Simulation summary

| crystal | symmetry | case | functional | remark | substitution energy [eV] |
|---|---|---|---|---|---|
| Sc2Ir3Rh3B4 | P2/m | Fe substituting for Ir (site 1 of 2), 1 in 6 | DFT-r2SCAN | - | 0.8 |
| monoclinic Ba2VS4 (barium vanadium sulfide) | P2_1/m | point defect Nb_V, 1 out of 4 | DFT-r2SCAN | - | -0.2 |
| tetragonal CoTe (cobalt telluride) | P4/nmm | point defect Au_Co, 1 out of 16 | DFT (LDA) | doubtful: it includes the strain energy of another functional's geometry | 0.9 |
| orthorhombic ordered In0.25Al0.75P0.5Sb0.5 | Cmm2 | point defect Ge_Sb, 1 out of 8 | DFT-PBEsol | - | 0.6 |
| WAl5 | P6322 | Li substituting for W, 1 in 8 | PET-OMat-S (machine-learned potential) | - | 1.5 |
| LiIrSn4 | Fmmm | Au substituting for Li, 1 in 4 | DFT-PBEsol | - | 1.2 |
| Sc4Ru7Ge6 | Im-3m | Mn substituting for Ru (6-fold site), 1 in 14 | DFT-r2SCAN | - | 0.4 |
| FeCu4S4 | I-42m | Mn substituting for Fe, 1 in 4 | PET-OMat-S (machine-learned potential) | - | -0.6 |
| β-GaS | P63/mmc | Te substituting for S, 1 in 16 | r²SCAN+D3(BJ) | - | 1.2 |
| tetragonal intermetallic TiTaMoAl | P4mm | point defect Hf_Ta, 1 out of 8 | PET-OMAD-S (machine-learned potential) | - | 0.0 |
| monoclinic Ge2Li4N6Sr3 | C2/m | point defect C_N (5-fold site), 1 out of 18 | PBEsol+D3(BJ) | doubtful: it includes the strain energy of another functional's geometry | 3.4 |
| NbIrCo4 | F-43m | Mn substituting for Co, 1 in 16 | DFT-PBEsol | - | -0.1 |